First-principles data

formula & system & method & remark & E$_{seg}$ at the most stable segregation site, relative to a substitutional site in bulk IrAl (negative if bound) [eV] \\
\hline
P substituting for Al at the Σ3 (112)[1-10] symmetric tilt grain boundary in CsCl-type IrAl & one solute atom per 0.88 nm² & RPBE & not checked against measurements & -0.88 \\